Q: What does GLLB-SC give for Na3AlP2 in C2/c (under biaxial strain of -4.5% in the (001) plane)?
A: The calculated direct gap Eg,dir is 3.831 eV.